Calculated properties

c-BN, nearest-neighbor Si(B)–V(B) pair, charge 0, spin 1, about Cs symmetry, nucleus: B with 4 N at 1.52 to 1.58 Å, 1.52 Å from the atom with the most spin by DD-PBE0 on HSE06 geometries -> isotropic ¹¹B hyperfine coupling constant -9.76 MHz, ¹¹B anisotropic hyperfine constant b (A∥ = a + 2b) 1.41 MHz, ¹¹B nuclear quadrupole coupling eQV_zz/h 0.35 MHz, spin density integrated over the atom's Voronoi cell -0.007 electrons
N2OSi2 in Cmc21, point defect Ni(Si), charge -1, spin 3/2, about C1 symmetry, nucleus: N with 2 Si at 1.68 Å and 1 Ni at 1.88 Å, 1.88 Å from the atom with the most spin, mean of 2 alike by DD-PBE0 on HSE06 geometries -> ¹⁴N Fermi contact hyperfine constant 13.0 MHz, ¹⁴N anisotropic hyperfine constant b (A∥ = a + 2b) 2.03 MHz, ¹⁴N NQCC -1.72 MHz, spin density integrated over the atom's Voronoi cell 0.184 electrons
TaI5* → TaI4* + I* on Ta-precovered, Si-terminated TaSi2(10-12) (17.7 Ta/nm²), 1.53 nm² cell by rev-vdW-DF2 (remark: this method missed its lab check on clean surfaces' barriers; the layer has a lower arrangement that the search missed; the surface itself rearranges; the clean surface was searched harder than the layer; only an estimate, as no saddle converged; a reactant or product has no intact minimum; the clean surface's value is doubtful) -> ΔEa,app (covered − clean), with gas-phase reference states -5.26 eV
(001)-oriented polar orthorhombic Hf0.5Zr0.5O2 (space group Pca2_1) between short-circuited (110)-oriented tungsten electrodes, 8 cation planes thick, ordered alloy, bcc W strained to fit the film, abrupt single-domain model, polarization counted from cubic fluorite, with Mg in place of all the outermost cations and 1 O removed for each outermost cation at its top interface, polarized toward the top interface by LDA on r2SCAN+rVV10 geometries (remark: not checked against measurements; the film became distorted at an interface) -> shift in the top-electrode electron injection barrier, referenced to the stoichiometric interface 0.27 eV
3C-CSi, point defect C(i), net spin 1 μB at charge +1 and 2 μB at charge 0 by DD-r2SCAN (remark: a lower electronic state was found; the spin is unsure; from an extrapolated curve; such barriers missed their lab check, and real ones can be far lower) -> classical electron-capture energy barrier from the crossing of the configuration-coordinate curves, initial charge +1 0.04 eV, classical hole capture barrier at charge 0 from the configuration coordinate diagram 0.79 eV
α-cristobalite SiO2(101) slab with 4.9 single Si–OH groups per square nanometer of surface, reaction Y-O-H* + ZnEt2 → Y-O-ZnEt* + C2H6 (next cycle's ligand exchange; following O-H* + YCp3 → O-Y(C5H5)2* + CpH and then O-Y(C5H5)2* + H2O → O-Y(C5H5)(OH)* + CpH and then O-Y(C5H5)(OH)* + H2O → O-Y(OH)2* + CpH; the grafted Y is bonded to three O and one OH of the surface), 1.63 nm² cell by r2SCAN+rVV10 (remark: a surface group had already gained or lost an atom, unlike in the equation; the reference surface relaxed to a lower form; the starting fragment isn't quite the equation's) -> ZPE(TS) − ZPE(adsorbed reactants) -0.12 eV, ZPE contribution to the barrier height measured from the separated reactants -0.07 eV, ΔZPE_ads (pre-reaction state) 0.05 eV, zero-point energy correction to the reaction energy (separated reactants to separated products) 0.07 eV
N replacing O near the interface of an amorphous Al2O3 layer on amorphous InGaZn4O7, 2.2 Å into the amorphous InGaZn4O7 from interface 1, at a site bonded to 4 Zn by TASK (remark: one site in one model; a metastable level in HSE06; the glass itself may hold the carrier; the same calculation in HSE06 missed its lab check) -> trap energy ET − EV for the +1/0 transition, with respect to the a-InGaZn4O7 valence band 0.13 eV
second transition state in the aqueous cleavage of the Ge-Ge bond of GeH2(GeH3)-GeH3 (a cluster model of germanium) by water, 2 further explicit waters, in pure water, direct path with no adduct; at this point: 2 H transfers by B3LYP-D4/C-PCM -> Ge–Ge(leaving group) distance 4.491 angstrom, magnitude of the imaginary vibrational frequency 573 cm^-1
an adatom of Ti on free-standing monolayer WSe2 (2H) under 4% biaxial tension by r2SCAN+rVV10 (remark: depends on the cell's size; the same atoms are lower as another defect; not checked against measurements) -> formation enthalpy of the neutral defect relative to hcp Ti 2.84 eV
pre-reactive complex for gas-phase ligand exchange between Hf(C2H5)F3 and Zn(C2H5)2 to form Hf(C2H5)2F2 and Zn(C2H5)F, singlet by PW6B95-D3(BJ)//ωB97X-D3(BJ) (remark: not checked against measurements) -> enthalpy at 298 K with respect to the infinitely separated reactants -27.6 kJ mol⁻¹
HfZrO4 in Pc, Si on Hf's site next to Ta on Hf's site, polar orthorhombic phase, Hf and Zr in alternate (001) planes, charge 0, spin 1/2, about C1 symmetry, nucleus: O with 1 Ta at 1.95 Å and 2 Zr at 2.03 to 2.11 Å, 1.95 Å from the atom with the most spin by PBEsol on HSE06 geometries (remark: this charge is never the stable one) -> isotropic ¹⁷O hyperfine constant A_iso 2.71 MHz, uniaxial hyperfine constant b of the oxygen-17 nucleus (A∥ = a + 2b) -1.55 MHz, CQ(¹⁷O) 1.45 MHz, spin density integrated over the atom's Voronoi cell 0.016 electrons
anatase O2Ti, point defect Fe(Ti), net spin 4 μB at charge 0 and 5 μB at charge -1 by r²SCAN (remark: such energies were too low in their lab check) -> photon energy of vertical emission on electron capture at charge 0, if radiative 0.43 eV, vertical defect-to-conduction-band transition energy, initial charge -1 2.47 eV
In-Ga-Zn oxide (amorphous, 4:1:1 metal atomic ratio), Zn atom (bonded to 3 O; to 4 O without the defect; 2.43 Å from the defect) at interstitial H (charge -1; as a hydroxyl; nearest metals Zn at 2.4 Å, In at 2.5 Å, Zn at 2.7 Å, In at 2.8 Å and In at 3.0 Å) by r²SCAN (remark: such values missed their lab check; a learned potential made the glass; it may ionize in a larger cell; metals trap two of the electrons, and in HSE06 such forms are almost never as stable as charge +1) -> ⁶⁷Zn NMR quadrupolar coupling parameter C_Q 18.0 MHz, quadrupolar asymmetry parameter ηQ 0.63
O interstitial near where Al2SiO5 meets the (0001) face of GaN, 0.0 Å into the amorphous Al2SiO5 from interface 2, the N face, (000-1), of GaN against Al2SiO5, bonded to 1 Al + 3 Ga at charge +2, bonded to 1 Ga + 2 Si at charge -2 by HSE (remark: one site in one model; this method missed its lab check) -> disproportionation energy U_eff for 2 D^q → D^(q+1) + D^(q−1), q = -1 -0.67 eV
amorphous AlOF (a-AlOF), ligand transfer F* + AlCl3 → Cl* + AlFCl2, which hands Cl to a top Al atom (originally bonded to 4 F and 2 O), 1.39 nm² cell by ωB97M-V//r2SCAN+rVV10 (remark: not checked against measurements; one site of one small amorphous model; the starting site has a lower form) -> adsorption energy of the unreacted molecule (negative = exothermic) -1.78 eV, energy of the separated products relative to the separated reactants 0.05 eV, reaction energy before product desorption, relative to the separated reactants -1.67 eV, product desorption energy 1.72 eV
am-Ga2O3, O atom (bonded to 3 Ga; 3.31 Å from the defect) at an O vacancy holding one H (charge +1; as H on metal; the missing O was bonded to 3 Ga; nearest metals Ga at 1.7 Å, Ga at 2.1 Å, Ga at 2.3 Å, Ga at 3.3 Å and Ga at 3.3 Å) by r²SCAN (remark: such values missed their lab check; a learned potential made the glass) -> C_Q(¹⁷O) 5.72 MHz, quadrupolar asymmetry parameter ηQ 0.13